Calculated properties

We ran HSE06 on r²SCAN geometries on an O atom (bonded to 1 In and 2 Ga; to 1 In, 2 Ga and 1 Zn without the defect; 3.42 Å from the defect) at an O vacancy (charge 0; the missing O was bonded to 2 In and 1 Ga; nearest metals Ga at 1.2 Å, In at 1.8 Å, In at 2.6 Å, Ga at 3.3 Å and Zn at 3.6 Å) in low-density non-crystalline InGaZnO4 (mass density 5.53 g/cm³) (remark: such values missed their lab check; a learned potential made the glass) and found that its ¹⁷O NMR quadrupolar coupling parameter C_Q is 6.14 MHz. We ran LAK on r²SCAN geometries on an O atom (bonded to 2 In and 1 Zn; 3.05 Å from the defect) at an O vacancy (charge +2; the missing O was bonded to 1 Ga and 3 Zn; nearest metals Zn at 2.2 Å, Zn at 2.4 Å, Ga at 2.7 Å, Zn at 2.9 Å and In at 3.5 Å) in non-crystalline In–Ga–Zn oxide with [In]:[Ga]:[Zn] = 1:2:1 (remark: such values missed their lab check; a learned potential made the glass) and found that its ¹⁷O NMR quadrupolar coupling parameter C_Q is 5.20 MHz. When an O atom (bonded to 1 In, 1 Ga and 2 Zn; 3.83 Å from the defect) at an O vacancy (charge +2; the missing O was bonded to 1 In, 2 Ga and 1 Zn; nearest metals Zn at 2.3 Å, In at 2.6 Å, Ga at 2.8 Å, Ga at 2.9 Å and Ga at 3.1 Å) in non-crystalline In–Ga–Zn oxide with [In]:[Ga]:[Zn] = 1:3:6 is calculated with HSE06 on r²SCAN geometries (remark: such values missed their lab check; a learned potential made the glass), the ¹⁷O NMR quadrupolar coupling parameter C_Q is 3.91 MHz. When an O atom (bonded to 3 In at 2.04 to 2.14 Å) in non-crystalline In–Ga–Zn oxide with [In]:[Ga]:[Zn] = 2:1:1 (pristine structure from quench run 3) is calculated with DFT (r2SCAN) (remark: such values missed their lab check; a learned potential made the glass), the ¹⁷O NMR quadrupolar coupling parameter C_Q is 4.21 MHz and the EFG asymmetry parameter η is 0.25.